DFT results

InScS3 in R-3; r2SCAN+rVV10; volume per atom: 21.5 Å³/atom